Simulation summary

At the HSE12s level, HfPtGe (P31m) shows a density of states within about 0.4 eV of the Fermi energy of 0.282 states/eV per atom.